Ti2GeO2 (P1) was studied in DFT (r2SCAN), where its volume per atom equals 12.1 A^3/atom.

Within r2SCAN+U, orthorhombic TiCu$_3$Ca$_4$O$_9$ (Ima2) is found to have a volume per atom of 12.3 A^3/atom.

Within DFT (r2SCAN), tetragonal CoVTi (P4/nmm) is found to have a volume per atom of 13.5 A^3/atom.

Zr4C3 (R-3m) was studied in DFT (r2SCAN), where its volume per atom equals 15.0 A^3/atom.